Relaxed structures from a DFT study of an O vacancy near the interface of Al2O3 on GaN(0001)

They can include metastable forms and reference structures, such as a clean host or a free molecule. Learned potentials proposed many of the starting structures, and made any amorphous part.

A reaction's end (Al52Ga75H6N75O78, charge +2), relaxed in r2SCAN:
286
Lattice="11.4785 0 0 -0.4415 11.47 0 -0.3313 -0.3754 23.6772" pbc="T T T"
N 0.791 10.104 0.043
N 8.729 2.458 0.142
N 2.524 4.015 0.064
N 10.941 4.801 0.131
N 6.965 8.55 0.144
N 6.535 0.179 0.23
N 0.324 1.702 0.192
N 4.744 6.278 0.193
N 1.669 7.071 0.246
N 3.894 9.373 0.182
N 7.857 5.545 0.335
N 10.03 7.845 0.29
N 9.146 10.898 0.287
Ga 5.138 1.478 0.685
Ga 2.151 2.205 0.711
Ga 10.486 3.021 0.811
Ga 7.326 3.697 0.752
Ga 4.302 4.471 0.761
Ga 1.233 5.249 0.812
Ga 3.457 7.588 0.835
Ga 0.347 8.38 0.849
Ga 5.646 9.841 0.842
Ga 2.539 10.64 0.76
Ga 10.963 11.35 0.815
Ga 8.291 0.715 0.889
Ga 9.658 6.043 0.901
Ga 6.476 6.822 0.893
Ga 8.679 9.1 0.914
N 5.179 1.452 2.659
N 2.105 2.211 2.671
N 10.494 2.984 2.738
N 7.386 3.734 2.702
N 4.306 4.494 2.71
N 1.223 5.27 2.744
N 2.536 10.63 2.711
N 10.945 11.383 2.744
N 8.279 0.699 2.794
N 9.619 6.03 2.808
N 6.511 6.811 2.8
N 3.425 7.571 2.761
N 0.343 8.34 2.77
N 8.713 9.098 2.82
N 5.643 9.861 2.764
Ga 6.495 0.193 3.388
Ga 3.424 0.944 3.354
Ga 0.351 1.702 3.377
Ga 8.722 2.487 3.406
Ga 5.625 3.218 3.364
Ga 2.543 3.981 3.373
Ga 10.949 4.754 3.428
Ga 7.834 5.511 3.402
Ga 4.736 6.278 3.397
Ga 1.661 7.052 3.41
Ga 10.056 7.825 3.435
Ga 3.86 9.364 3.39
Ga 0.791 10.122 3.415
Ga 9.175 10.893 3.425
Ga 6.949 8.594 3.455
N 6.508 0.185 5.324
N 3.418 0.939 5.302
N 0.339 1.695 5.321
N 8.731 2.473 5.343
N 5.635 3.226 5.305
N 2.534 3.986 5.321
N 7.84 5.519 5.334
N 4.746 6.291 5.33
N 1.654 7.046 5.346
N 3.861 9.359 5.329
N 0.776 10.107 5.347
N 10.938 4.751 5.36
N 10.053 7.816 5.364
N 6.959 8.598 5.375
N 9.175 10.885 5.357
Ga 4.306 4.499 5.946
Ga 11.383 -0.084 6.003
Ga 8.278 0.682 5.984
Ga 5.177 1.448 5.964
Ga 2.097 2.202 5.981
Ga 10.503 2.963 5.996
Ga 7.397 3.739 5.978
Ga 1.221 5.264 6.003
Ga 9.605 6.027 5.989
Ga 6.52 6.8 5.973
Ga 3.42 7.572 5.968
Ga 0.34 8.325 6.006
Ga 8.738 9.1 6.006
Ga 5.623 9.878 5.986
Ga 2.536 10.631 5.982
N -0.087 -0.102 7.947
N 8.281 0.668 7.928
N 5.167 1.448 7.901
N 2.088 2.196 7.932
N 10.509 2.951 7.943
N 7.403 3.737 7.918
N 4.31 4.509 7.878
N 9.598 6.02 7.928
N 6.533 6.816 7.907
N 3.418 7.574 7.905
N 0.34 8.31 7.948
N 8.755 9.092 7.943
N 5.623 9.887 7.923
N 2.522 10.624 7.921
N 1.211 5.26 7.962
Ga 5.623 3.228 8.518
Ga 2.565 3.976 8.536
Ga 4.76 6.302 8.495
Ga 6.967 8.618 8.534
Ga 3.854 9.363 8.547
Ga 6.501 0.207 8.578
Ga 3.416 0.923 8.576
Ga 0.336 1.662 8.619
Ga 8.731 2.449 8.55
Ga 10.898 4.747 8.583
Ga 7.833 5.529 8.569
Ga 1.672 7.055 8.582
Ga 10.057 7.788 8.594
Ga 0.78 10.082 8.617
Ga 9.185 10.881 8.594
N 5.618 3.241 10.446
N 4.772 6.322 10.412
N 6.472 0.261 10.528
N 3.39 0.909 10.526
N 8.738 2.45 10.482
N 2.599 3.969 10.487
N 7.804 5.531 10.527
N 10.059 7.753 10.54
N 6.977 8.667 10.463
N 3.847 9.373 10.48
N 9.205 10.888 10.537
N 0.327 1.623 10.6
N 10.873 4.742 10.554
N 1.695 7.025 10.56
N 0.788 10.015 10.575
Ga 7.387 3.714 11.037
Ga 1.225 5.209 10.988
Ga 2.103 2.199 11.137
Ga 10.477 2.924 11.13
Ga 4.369 4.56 11.056
Ga 6.5 6.867 11.077
Ga 3.484 7.59 11.087
Ga 8.764 9.11 11.095
Ga 5.621 9.927 11.07
Ga 8.272 0.673 11.19
Ga 5.11 1.518 11.179
Ga 0.332 8.231 11.241
Ga 2.526 10.597 11.198
Ga 9.532 6.018 11.263
Ga -0.519 11.265 11.301
H 8.318 0.628 12.725
O 1.148 4.998 12.819
O 6.571 7.379 12.847
O 7.316 3.323 12.854
O 4.828 4.804 12.888
O 3.893 7.526 12.889
O 9.068 8.965 12.924
O 5.32 10.02 12.883
O 4.663 1.982 12.976
O 1.828 2.387 12.967
O 10.431 2.986 13.072
O 9.039 6.136 13.122
O 0.224 7.83 13.14
O -0.254 10.695 13.102
O 2.547 10.799 13.076
Al 5.624 3.325 13.715
Al 0.581 3.538 13.749
Al 8.137 7.669 13.651
Al 8.76 2.886 13.848
Al 5.296 8.414 13.798
Al 4.071 6.076 13.89
Al 0.88 6.367 13.892
Al 4.139 10.912 13.959
Al 10.572 9.179 14.058
Al 2.991 2.311 14.316
Al 1.143 11.07 14.299
O 2.465 6.187 14.728
O 8.705 1.339 14.763
O -0.24 5.253 14.817
O 6.964 8.631 14.847
O 4.128 3.598 14.917
Al 9.394 5.742 14.874
O 5.594 0.47 14.985
O 4.264 9.436 14.984
O 8.97 4.043 15.119
O 5.07 6.863 15.097
O 9.643 7.635 15.087
O 0.494 0.733 15.211
O 3.144 0.689 15.154
O 6.664 2.963 15.19
O 0.724 9.543 15.217
O 9.468 10.254 15.222
O 1.465 3.095 15.278
Al 10.21 0.507 15.357
Al 7.067 1.181 15.567
O 7.559 5.973 15.683
Al 7.972 9.657 15.908
Al 6.506 7.341 16.12
Al 7.463 4.23 16.194
Al 2.506 6.535 16.45
Al 4.547 0.849 16.465
Al 0.711 2.023 16.579
Al 4.251 3.957 16.615
Al -0.052 5.163 16.599
O 7.271 11.097 16.55
Al 4.12 9.194 16.671
O 10.395 1.522 16.8
O 0.792 6.685 16.802
Al 0.974 8.914 16.847
O 9.804 5.843 16.917
O 2.683 8.222 16.877
Al 9.59 7.627 16.979
O 7.966 8.313 17.084
O 6.175 1.459 17.197
O 3.828 2.368 17.243
O 5.848 4.532 17.2
O 3.175 5.197 17.394
O 5.375 8.096 17.386
O 10.75 8.884 17.425
O 0.158 3.654 17.47
O 4.017 10.782 17.478
O 8.517 3.823 17.694
Al 9.528 2.44 17.975
Al 7.142 0.348 18.051
O 1.562 1.432 18.124
O 1.536 9.811 18.454
Al 9.101 5.368 18.57
O 8.49 1.18 18.743
Al 3.208 2.288 18.883
Al 5.745 4.67 18.938
O 9.623 7.168 18.989
Al 5.083 7.709 19.085
Al 10.31 9.371 19.065
Al 1.562 -0.038 19.163
Al 0.31 3.5 19.34
O 5.934 10.782 19.266
O -0.611 11.073 19.256
O 10.551 2.234 19.448
O 2.145 3.681 19.391
O 10.683 4.96 19.429
Al 2.897 5.336 19.366
O 4.624 6.035 19.364
O 8.718 10.133 19.386
Al 4.105 10.664 19.362
O 7.44 5.133 19.505
O 1.629 6.638 19.457
O 3.754 8.829 19.469
O 3.401 0.607 19.601
Al 1.922 8.447 19.642
Al 9.878 0.526 19.654
O 4.821 3.311 19.664
Al -0.257 6.679 19.8
Al 7.149 9.661 19.846
O 6.54 8.05 19.997
O 0.065 8.501 20.068
Al 7.421 4.237 20.99
O 1.573 -0.269 21.122
O 6.899 2.517 21.25
O 0.526 3.663 21.304
O 3.089 5.145 21.305
O 3.987 10.65 21.341
O 9.331 0.631 21.404
O 10.715 6.338 21.544
O 2.012 8.662 21.462
O 3.408 2.299 21.56
Al 5.141 3.006 21.562
O 9.032 3.799 21.556
O 5.851 4.81 21.619
O 7.229 9.797 21.629
Al 3.149 0.467 21.677
H 8.088 7.191 21.725
O 4.812 7.665 21.746
Al 2.224 3.665 21.846
O 10.046 9.312 21.766
Al 0.478 9.625 21.779
Al 10.621 4.559 21.933
Al 6.576 8.145 21.916
Al 8.465 2.084 21.983
Al 4.499 5.922 22.018
Al 3.635 9.026 22.004
Al 9.667 7.602 22.16
Al 8.763 10.484 22.152
H -0.017 1.31 22.848
H 6.231 -0.267 22.889
H 1.348 6.732 22.903
H 7.498 5.318 23.011
N 3.079 0.521 23.647
N 5.27 2.859 23.618

A reaction's end (Al52Ga75H6N75O78, charge +2), relaxed in r2SCAN:
286
Lattice="11.4785 0 0 -0.4415 11.47 0 -0.3313 -0.3754 23.6772" pbc="T T T"
H 7.815 8.338 0.038
N 0.806 10.073 0.013
N 8.778 2.422 0.122
N 2.531 3.987 0.074
N 10.006 7.832 0.083
N 6.576 0.141 0.214
N 0.367 1.707 0.167
N 10.981 4.77 0.152
N 4.693 6.23 0.164
N 1.709 7.036 0.238
N 3.933 9.35 0.182
N 9.206 10.923 0.237
Ga 5.162 1.443 0.677
Ga 2.186 2.186 0.707
Ga 7.364 3.674 0.679
Ga 9.579 5.998 0.723
Ga 6.495 6.598 0.727
Ga 0.361 8.31 0.742
Ga 2.56 10.607 0.743
Ga 10.507 3.005 0.796
Ga 4.301 4.424 0.752
Ga 1.248 5.227 0.822
Ga 3.48 7.567 0.833
Ga 5.677 9.821 0.826
Ga -0.436 11.382 0.771
Ga 8.323 0.714 0.867
Ga 9.134 9.22 1.012
N 5.2 1.413 2.654
N 2.128 2.187 2.668
N 10.515 2.955 2.729
N 7.407 3.709 2.654
N 4.319 4.467 2.704
N 1.242 5.249 2.749
N 9.612 6.011 2.687
N 6.543 6.757 2.672
N 0.344 8.309 2.697
N 5.678 9.829 2.737
N 2.553 10.601 2.696
N 10.967 11.366 2.712
N 8.303 0.674 2.776
N 3.446 7.552 2.754
N 8.77 9.09 2.818
Ga 3.441 0.917 3.346
Ga 5.648 3.192 3.332
Ga 7.854 5.481 3.342
Ga 6.522 0.165 3.372
Ga 0.374 1.688 3.368
Ga 8.739 2.473 3.377
Ga 2.56 3.96 3.371
Ga 10.947 4.743 3.372
Ga 4.769 6.252 3.351
Ga 1.677 7.035 3.382
Ga 10.091 7.754 3.411
Ga 6.973 8.535 3.37
Ga 3.883 9.341 3.372
Ga 0.802 10.086 3.379
Ga 9.205 10.909 3.439
N 6.526 0.164 5.308
N 3.429 0.92 5.296
N 0.355 1.677 5.315
N 8.742 2.456 5.32
N 5.648 3.206 5.283
N 2.545 3.969 5.318
N 10.942 4.738 5.321
N 7.854 5.501 5.287
N 4.766 6.274 5.295
N 1.665 7.034 5.323
N 10.071 7.787 5.336
N 6.98 8.57 5.307
N 3.878 9.343 5.311
N 0.787 10.086 5.319
N 9.193 10.873 5.356
Ga 5.19 1.43 5.949
Ga 7.407 3.723 5.949
Ga 4.322 4.484 5.926
Ga 6.536 6.782 5.937
Ga 3.435 7.552 5.942
Ga 8.288 0.673 5.974
Ga 2.112 2.187 5.98
Ga 10.512 2.951 5.973
Ga 1.226 5.25 5.977
Ga 9.611 6.002 5.967
Ga 0.355 8.308 5.99
Ga 8.749 9.076 5.969
Ga 5.644 9.852 5.953
Ga 2.548 10.611 5.966
Ga -0.513 11.371 5.997
N -0.073 -0.11 7.942
N 8.288 0.661 7.916
N 5.173 1.439 7.89
N 2.096 2.188 7.937
N 10.513 2.941 7.929
N 7.406 3.727 7.894
N 4.313 4.499 7.867
N 1.212 5.25 7.944
N 9.601 6.008 7.909
N 6.537 6.808 7.876
N 3.42 7.561 7.887
N 0.347 8.301 7.935
N 8.76 9.083 7.911
N 5.631 9.873 7.895
N 2.528 10.614 7.91
Ga 8.733 2.445 8.542
Ga 5.629 3.219 8.509
Ga 2.566 3.974 8.536
Ga 7.83 5.517 8.542
Ga 4.764 6.292 8.477
Ga 6.973 8.61 8.508
Ga 3.86 9.351 8.53
Ga 6.506 0.195 8.562
Ga 3.425 0.912 8.576
Ga 0.341 1.657 8.619
Ga 10.903 4.735 8.568
Ga 1.673 7.04 8.574
Ga 10.062 7.781 8.568
Ga 0.789 10.072 8.615
Ga 9.193 10.874 8.572
N 5.619 3.242 10.442
N 4.767 6.319 10.399
N 6.977 8.669 10.438
N 6.473 0.257 10.512
N 3.397 0.904 10.532
N 8.729 2.45 10.48
N 2.587 3.975 10.501
N 10.864 4.736 10.543
N 7.791 5.528 10.5
N 10.058 7.756 10.518
N 3.843 9.368 10.468
N 9.211 10.892 10.517
N 0.327 1.628 10.612
N 1.685 7.012 10.562
N 0.789 10.011 10.579
Ga 7.383 3.715 11.048
Ga 1.206 5.204 11.022
Ga 2.113 2.194 11.143
Ga 10.461 2.923 11.137
Ga 4.367 4.557 11.057
Ga 6.494 6.871 11.052
Ga 3.477 7.585 11.076
Ga 8.766 9.117 11.063
Ga 5.616 9.928 11.059
Ga 8.271 0.666 11.182
Ga 5.12 1.519 11.186
Ga 9.52 6.022 11.209
Ga 0.328 8.226 11.242
Ga 2.527 10.593 11.214
Ga -0.517 11.266 11.3
H 8.31 0.611 12.717
O 6.541 7.413 12.817
O 7.322 3.369 12.882
O 4.788 4.801 12.896
O 1.023 4.992 12.866
O 3.863 7.529 12.883
O 9.059 9.003 12.902
O 5.297 10.038 12.87
O 4.705 1.989 12.982
O 1.858 2.393 12.981
O 10.402 2.995 13.097
O 8.979 6.166 13.057
O 0.195 7.841 13.144
O -0.258 10.714 13.113
O 2.527 10.802 13.097
Al 8.097 7.727 13.608
Al 5.621 3.349 13.749
Al 0.575 3.47 13.736
Al 5.257 8.427 13.781
Al 8.736 2.918 13.911
Al 4.034 6.079 13.891
Al 0.813 6.375 13.944
Al 10.561 9.217 14.041
Al 4.13 10.944 13.961
Al 1.123 11.078 14.346
Al 2.966 2.349 14.393
O 2.426 6.187 14.723
O 8.673 1.352 14.771
Al 9.323 5.744 14.751
O 6.94 8.654 14.829
O -0.352 5.396 14.943
O 5.575 0.51 14.998
O 4.153 3.61 14.976
O 9.589 7.631 15.033
O 4.257 9.457 14.976
O 5.075 6.854 15.062
O 0.453 0.748 15.237
O 3.117 0.702 15.17
O 6.689 3.038 15.24
O 8.991 4.071 15.202
O 9.424 10.259 15.246
O 1.431 3.105 15.282
O 0.636 9.538 15.269
Al 10.17 0.525 15.399
Al 7.038 1.235 15.595
O 7.595 6.007 15.702
Al 7.888 9.721 15.903
Al 6.479 7.351 16.101
Al 7.486 4.288 16.325
Al 2.475 6.531 16.449
Al 4.524 0.87 16.482
Al 0.663 2.068 16.607
O 7.239 11.158 16.568
Al 4.332 3.981 16.698
Al -0.214 5.295 16.744
Al 4.083 9.209 16.663
O 10.343 1.591 16.805
O 0.764 6.763 16.814
Al 9.506 7.727 16.816
O 2.664 8.223 16.848
Al 0.906 8.837 16.895
O 7.915 8.372 17.082
O 6.147 1.504 17.212
O 3.807 2.384 17.251
O 5.34 8.088 17.342
O 5.914 4.553 17.376
O 3.19 5.222 17.382
O 9.762 6.084 17.359
O 0.089 3.724 17.491
O 4.014 10.798 17.466
O 10.67 8.78 17.578
O 8.53 3.944 17.832
Al 9.525 2.527 18.022
Al 7.126 0.415 18.078
O 1.513 1.447 18.126
O 1.519 9.811 18.423
O 8.477 1.242 18.749
Al 3.249 2.3 18.916
Al 9.062 5.432 18.936
Al 5.04 7.671 19.028
Al 1.53 -0.04 19.143
Al 5.85 4.623 19.194
Al 10.255 9.313 19.235
O 2.156 3.686 19.348
Al 2.906 5.331 19.342
Al 4.1 10.68 19.346
O 5.918 10.836 19.277
O -0.634 11.037 19.29
Al 0.334 3.484 19.364
O 4.623 6.003 19.384
O 1.686 6.667 19.431
O 3.764 8.852 19.409
O 8.667 10.168 19.354
O 10.564 2.232 19.454
O 10.764 4.997 19.547
Al 9.865 0.531 19.628
O 3.381 0.598 19.585
Al 1.966 8.478 19.629
O 4.825 3.213 19.674
O 9.558 7.227 19.829
Al 7.11 9.681 19.819
O 7.487 5.151 19.867
O 6.507 8.06 19.896
Al -0.104 6.662 19.979
O 0.167 8.512 20.107
O 1.581 -0.277 21.115
O 0.561 3.535 21.312
O 2.956 5.16 21.288
O 4.003 10.654 21.329
O 9.296 0.619 21.372
O 6.93 2.671 21.42
O 2.06 8.669 21.463
O 3.41 2.28 21.567
Al 5.16 2.989 21.564
O 9.139 3.799 21.582
Al 7.44 4.532 21.637
O 5.634 4.795 21.558
O 7.223 9.714 21.611
Al 3.15 0.456 21.665
O -0.497 6.294 21.721
O 4.746 7.642 21.661
O 10.041 9.328 21.65
Al 0.498 9.606 21.746
H 7.951 7.092 21.773
Al 9.638 7.519 21.781
Al 6.518 8.047 21.752
Al 8.515 2.135 21.936
Al 2.231 3.629 21.863
Al 10.716 4.512 21.955
Al 4.363 5.922 21.99
Al 3.657 9.038 22.007
Al 8.753 10.462 22.092
H 0.031 1.331 22.823
H 6.265 -0.29 22.872
H 1.373 6.651 22.895
N 3.098 0.487 23.643
N 5.266 2.817 23.641
N 7.531 5.059 23.603
N 6.468 8.024 23.674

A reaction's end (Al52Ga75H6N75O78, charge +2), relaxed in r2SCAN:
286
Lattice="11.4785 0 0 -0.4415 11.47 0 -0.3313 -0.3754 23.6772" pbc="T T T"
N 8.779 2.383 0.13
N 2.548 3.998 0.097
N 7.001 8.507 0.086
N 0.823 10.108 0.109
N 6.56 0.135 0.215
N 0.363 1.666 0.212
N 4.758 6.258 0.152
N 1.694 7.043 0.239
N 10.079 7.809 0.217
N 3.902 9.356 0.162
N 9.198 10.838 0.247
N 10.999 4.721 0.254
Ga 5.184 1.458 0.693
Ga 2.182 2.186 0.734
Ga 7.39 3.683 0.676
Ga 6.584 6.695 0.709
Ga 4.34 4.455 0.756
Ga 9.6 5.979 0.776
Ga 3.495 7.566 0.821
Ga 0.369 8.343 0.842
Ga 5.678 9.786 0.808
Ga 2.587 10.635 0.794
Ga 10.978 11.334 0.849
Ga 8.325 0.659 0.859
Ga 10.498 2.943 0.853
Ga 1.276 5.231 0.866
Ga 8.717 9.045 0.862
N 5.211 1.423 2.662
N 2.133 2.19 2.689
N 7.425 3.71 2.651
N 4.333 4.473 2.704
N 9.627 6.004 2.72
N 6.561 6.759 2.671
N 3.455 7.552 2.747
N 5.671 9.825 2.733
N 2.567 10.613 2.731
N 8.308 0.658 2.772
N 10.52 2.943 2.768
N 1.257 5.255 2.779
N 0.371 8.316 2.761
N 8.745 9.068 2.775
N 10.967 11.363 2.765
Ga 5.665 3.2 3.335
Ga 4.79 6.26 3.343
Ga 6.526 0.156 3.368
Ga 3.457 0.929 3.366
Ga 0.381 1.68 3.4
Ga 8.739 2.454 3.386
Ga 2.578 3.963 3.385
Ga 10.957 4.739 3.395
Ga 7.862 5.484 3.352
Ga 1.696 7.038 3.413
Ga 10.076 7.785 3.39
Ga 6.979 8.539 3.385
Ga 3.894 9.34 3.382
Ga 0.816 10.098 3.417
Ga 9.195 10.856 3.414
N 6.532 0.165 5.309
N 3.443 0.928 5.311
N 0.368 1.683 5.339
N 8.752 2.454 5.328
N 5.662 3.212 5.285
N 2.56 3.973 5.329
N 10.956 4.741 5.34
N 7.865 5.505 5.294
N 4.778 6.281 5.291
N 1.681 7.037 5.347
N 10.078 7.797 5.329
N 6.982 8.573 5.323
N 3.885 9.347 5.321
N 9.2 10.866 5.348
N 0.802 10.097 5.35
Ga 4.336 4.493 5.927
Ga 6.546 6.783 5.942
Ga -0.072 -0.095 6.004
Ga 8.299 0.666 5.965
Ga 5.206 1.436 5.955
Ga 2.126 2.192 5.991
Ga 10.522 2.954 5.985
Ga 7.422 3.728 5.95
Ga 1.241 5.252 5.992
Ga 9.624 6.015 5.964
Ga 3.452 7.558 5.952
Ga 0.358 8.314 5.992
Ga 8.757 9.076 5.973
Ga 5.652 9.855 5.961
Ga 2.565 10.62 5.984
N 8.3 0.666 7.91
N 5.189 1.446 7.898
N 2.113 2.198 7.942
N 10.53 2.95 7.943
N 7.426 3.737 7.892
N 4.327 4.51 7.865
N 9.617 6.021 7.907
N 6.55 6.809 7.881
N 3.439 7.573 7.894
N 0.356 8.316 7.939
N 8.773 9.087 7.916
N 5.641 9.875 7.904
N 2.548 10.629 7.929
N -0.062 -0.094 7.953
N 1.23 5.258 7.959
Ga 8.744 2.45 8.534
Ga 5.648 3.233 8.5
Ga 2.586 3.976 8.542
Ga 7.851 5.526 8.545
Ga 4.778 6.3 8.483
Ga 6.986 8.61 8.507
Ga 3.872 9.358 8.548
Ga 6.523 0.196 8.557
Ga 3.437 0.933 8.595
Ga 0.366 1.673 8.63
Ga 10.915 4.751 8.569
Ga 1.688 7.06 8.565
Ga 10.074 7.788 8.575
Ga 0.804 10.087 8.612
Ga 9.202 10.88 8.566
N 5.642 3.262 10.422
N 4.78 6.329 10.402
N 6.993 8.661 10.437
N 6.497 0.244 10.507
N 8.741 2.459 10.471
N 2.607 3.981 10.505
N 10.884 4.758 10.546
N 7.819 5.538 10.502
N 1.696 7.047 10.547
N 10.074 7.764 10.529
N 3.851 9.374 10.494
N 9.221 10.898 10.509
N 3.407 0.941 10.554
N 0.363 1.657 10.633
N 0.809 10.042 10.577
Ga 7.398 3.73 11.038
Ga 1.235 5.234 10.97
Ga 5.639 9.914 11.049
Ga 10.477 2.942 11.106
Ga 4.384 4.566 11.056
Ga 6.511 6.864 11.052
Ga 3.486 7.58 11.097
Ga 8.774 9.121 11.06
Ga 8.289 0.675 11.168
Ga 5.166 1.529 11.165
Ga 2.137 2.233 11.231
Ga 0.341 8.262 11.222
Ga 2.545 10.63 11.213
Ga -0.07 -0.173 11.27
Ga 9.534 6.031 11.252
H 8.347 0.648 12.706
O 1.156 5.093 12.814
O 6.552 7.365 12.821
O 4.85 1.952 12.933
O 7.327 3.411 12.877
O 4.766 4.789 12.897
O 3.81 7.445 12.917
O 9.048 8.998 12.896
O 5.326 9.946 12.868
O 10.389 3.057 13.049
O 1.819 2.524 13.099
O 9.008 6.149 13.105
O -0.265 10.78 13.077
O 2.56 10.908 13.113
O 0.218 7.939 13.157
Al 8.116 7.696 13.624
Al 5.61 3.348 13.697
Al 0.478 3.67 13.733
Al 8.743 2.925 13.843
Al 5.248 8.322 13.788
Al 0.853 6.458 13.877
Al 4.185 10.846 13.905
Al 3.961 5.996 13.968
Al 10.542 9.281 14.008
Al 1.552 -0.206 14.275
Al 2.747 2.537 14.627
O -0.305 5.343 14.745
O 8.605 1.385 14.761
O 6.912 8.617 14.825
Al 9.319 5.763 14.876
O 2.345 6.231 14.852
O 5.459 0.466 15.008
O 4.033 3.748 14.988
O 4.203 9.387 14.962
O 0.333 0.899 15.117
O 5.045 6.824 15.071
O 9.565 7.651 15.062
O 6.561 3.027 15.249
O 8.987 4.021 15.17
O 0.716 9.781 15.231
O 9.411 10.264 15.187
O 2.921 0.887 15.293
Al 10.078 0.521 15.356
O 1.194 3.31 15.425
Al 6.955 1.205 15.566
O 7.517 5.953 15.675
Al 7.905 9.66 15.88
Al 6.457 7.325 16.109
Al 7.472 4.234 16.284
Al 4.438 0.852 16.481
Al -0.172 4.855 16.464
O 7.227 11.121 16.513
Al 0.552 1.93 16.645
Al 2.384 6.461 16.604
Al 4.003 9.135 16.648
Al 4.419 3.997 16.71
O 10.283 1.307 16.916
O 9.775 5.787 16.854
Al 9.514 7.594 16.928
O 2.464 8.216 16.855
Al 0.979 9.293 16.872
O 7.898 8.322 17.057
O 6.108 1.438 17.203
O 0.733 6.191 17.181
O 3.822 2.418 17.252
O 10.805 8.807 17.346
O 5.976 4.542 17.414
O 3.312 5.22 17.427
O 5.266 8.049 17.357
O 3.931 10.749 17.436
O -0.172 3.459 17.541
O 8.51 3.826 17.789
Al 7.142 0.375 18.042
Al 9.579 2.454 18.041
O 1.496 1.407 18.107
O 1.574 9.93 18.49
Al 9.071 5.368 18.654
O 8.466 1.189 18.794
Al 0.096 6.667 18.845
O 9.612 7.162 18.81
Al 3.3 2.342 18.928
Al 10.303 9.246 19.048
Al 5.061 7.687 19.08
Al 1.535 0.028 19.233
Al 5.926 4.64 19.227
O 5.913 10.78 19.223
O 2.131 3.686 19.314
O 1.922 6.683 19.328
O 8.716 10.077 19.298
Al 4.08 10.677 19.327
O -0.601 10.963 19.315
Al 0.317 3.45 19.408
O 10.822 5.071 19.394
Al 3.023 5.29 19.357
O 4.717 6.011 19.447
O 10.576 2.164 19.536
O 3.755 8.851 19.457
Al 9.876 0.457 19.625
O 3.397 0.644 19.595
Al 1.942 8.468 19.628
O 4.816 3.267 19.679
O 7.611 5.123 19.835
O 0.124 8.233 19.761
Al 7.14 9.665 19.8
O 6.529 8.057 19.958
H 10.631 5.812 20.628
O 1.565 -0.155 21.184
O 0.572 3.591 21.324
O 3.032 5.146 21.292
O 3.976 10.668 21.326
O 9.349 0.556 21.378
O 6.936 2.628 21.403
O 1.949 8.759 21.432
O 5.724 4.8 21.534
O 3.43 2.315 21.58
Al 5.186 3.009 21.587
O 9.173 3.659 21.586
Al 7.524 4.49 21.607
O 10.588 6.086 21.613
H 8.167 7.294 21.6
O 7.276 9.782 21.582
Al 3.185 0.504 21.706
O 4.793 7.69 21.721
O 10.193 9.276 21.653
Al 8.5 2.035 21.94
Al 2.255 3.66 21.897
Al 6.589 8.14 21.865
Al 0.53 9.771 21.915
Al 4.449 5.939 21.972
Al 3.617 9.045 21.982
Al 10.679 4.335 22.122
Al 9.732 7.562 22.078
Al 8.829 10.422 22.111
H 6.254 -0.289 22.873
H 0.012 1.272 22.868
H 1.371 6.669 22.896
N 5.288 2.836 23.639
N 7.588 5.067 23.578
N 3.115 0.51 23.666
